First-principles data

Task: estimate the r2SCAN+U result for Al3CrO6 (Cmc21, No. 36).
Answer: largest atomic moment 2.37 μB, magnetisation 0.00 T and lead of parallel spins over the best other order -24 meV per magnetic atom